Simulation summary

Q: What does r2SCAN+rVV10 give for the reaction H2 → H* + H* (dissociative adsorption) on clean a-InGaZnO$_4$ slab (computational cell spanning 1.16 nm^2) (remark: a product with both H on O may be much lower; one patch of a glass that a learned potential made)?
A: The length of the new H-O bond in the product is 0.97 Å and the length of the new H-Zn bond in the product is 1.55 Å.

Q: What does r²SCAN give for Mn on Hf's site in HfZrO4 (Pc) (an ordered alloy, in its lowest form at each charge) (remark: the supercell may bias an open shell's anisotropy; not checked against measurements)?
A: The lowest principal value of the elastic dipole (positive if it expands the crystal) (charge -2, Fermi level at the valence band top) is 1.4 eV, the middle principal value of the elastic dipole (positive if it expands the crystal) (charge -2, Fermi level at the valence band top) is 8.3 eV and the highest principal value of the elastic dipole (positive if it expands the crystal) (charge -2, Fermi level at the valence band top) is 8.5 eV.

Q: What does HSE06 ΔSCF on r2SCAN+rVV10 geometries give for an N atom (in C16H42N4Zr; bonded to 2 C and Zr; one of 2 alike) of reacted Zr(NEt2)4 (turned into C16H42N4Zr (with H2 from the slab, on O)) on α-cristobalite SiO$_2$(101) slab with single (Q3) silanols at a coverage of 4.9 nm⁻² (adsorbed at a surface density of 0.61 × 10¹⁴ per cm²) (remark: its lab check passed, but had no case like this; other products may be lower)?
A: The core-level N 1s binding energy (from the vacuum level of the adsorbate-free surface, calibrated to one measured line) is 403.43 eV.

Task: estimate the PBEsol on rescaled r2SCAN geometries result for F bound to the Al vacancy in scandium trialuminide (Pm-3m) (remark: not checked against measurements).
Answer: log10 of the vacancies per host atom needed to trap half of the F (100 °C) -16.7, log10 of the vacancies per host atom needed to trap half of the F (400 °C) -9.5 and log10 of the vacancies per host atom needed to trap half of the F (800 °C) -6.1

Task: estimate the HISS result for tin on the indium site with added hydrogen near the interface of a-Al$_2$O$_3$ on a-In$_3$GaZn$_2$O$_8$ (2.4 Å from interface 1 on the amorphous In$_3$GaZn$_2$O$_8$ side) (remark: one site in one model; shallow levels aren't counted).
Answer: stable charge across the gap of amorphous In3GaZn2O8 2 e

Q: What does r2SCAN+rVV10 on rescaled rev-vdW-DF2 geometries give for ruthenium incorporated at one aluminum lattice site in the surface plane of Al-terminated gamma-phase TiAl(110) (indexed on the four-atom unit cell) (remark: the same calculation in rev-vdW-DF2 missed its lab check on pure metals; the slab may have a lower magnetic state)?
A: The substitution energy (Ru taken from solid Ru, Al returned to solid Al) is 0.36 eV and the segregation energy (from the like site 5.5 Å deep, negative if this site is favored) is 0.48 eV.

Task: estimate the HSE06//r2SCAN+rVV10 result for the removal of one surface atom as ZnF2(g) on initially clean wurtzite ZnO(10-10) surface after adsorption of 1.5 HF molecules per nm² (in-plane supercell area: 1.34 nm2) (remark: not checked against measurements; an upper bound).
Answer: removal energy (at the easiest site found, with any ligands taken from the surface) 3.24 eV

Task: estimate the LAK on r2SCAN geometries result for a metal with a share of the trapped electrons at an O vacancy holding one H (charge -1; with two electrons trapped on metals) in In-Ga-Zn oxide (amorphous, 3:1:1 metal atomic ratio) (remark: such values missed their lab check; a learned potential made the glass; most sites may ionize in a larger cell; some sites include a lasting rearrangement of the glass; most sites are probably less stable than at charge +1).
Answer: size of the quadrupole coupling C_Q of ⁷¹Ga (mean over 5 sites where that is Ga) 23.7 MHz, size of the quadrupole coupling C_Q of ⁷¹Ga (lowest of 5 sites where that is Ga) 17.0 MHz, size of the quadrupole coupling C_Q of ⁷¹Ga (highest of 5 sites where that is Ga) 36.3 MHz and scatter (1σ) of the size of the quadrupole coupling C_Q of ⁷¹Ga (over 5 sites where that is Ga) 7.6 MHz